Simulation summary

## W(110) surface with a 1/2 ML (2×1) oxygen overlayer in threefold sites, surface W atom (bonded to O and 10 W, and to In of the adsorbate; 1.2 Å below the adsorbate-free surface's top heavy atom; one of 2 alike) beside the adsorbed product of the step InMe3 → InMe2* + Me*, 0.88 nm⁻² coverage
PBEsol ΔSCF on r2SCAN+rVV10 geometries results
remark: its lab check passed, but had no case like this; the product may have lower forms
W 4f7/2 core-level binding energy relative to E$_{F}$ (calibrated against one experimental peak): 31.42 eV
ΔBE(W 4f7/2) vs. the substrate peak: 0.03 eV